CaCr₂HfO₆ in R3, neutral chromium vacancy defect (Vac_{Cr}) (site 2 of 2), 40-atom supercell, referenced to the pure elements; HSE06 (remark: doubtful: it includes the strain energy of another functional's geometry); E_form: 7.10 eV